Cu2In3Au2 in C2/m / PBEsol / volume: 18 Å³/atom